DFT results

gas-phase ion-pair formation e⁻ + TeMe(OSiMe3) → TeMe⁻ + OSiMe3⁺ (rearranged) + e⁻
functional: r2SCAN-D4//ωB97X-D3(BJ)
remark: not checked against measurements
E_th (thermochemical, 0 K): 7.11 eV